## YMoB4 [Pbam], (010) surface
r2SCAN results
E_surf: 2.76 J/m^2